Compound & Symmetry & Theory & DD-r²SCANH E_g(min. direct) − E_g(fundamental) [eV] \\
\hline
tetragonal Cd2 S1 Te1 & No. 115 & DD-r2SCANH with spin-orbit coupling & 0.00 \\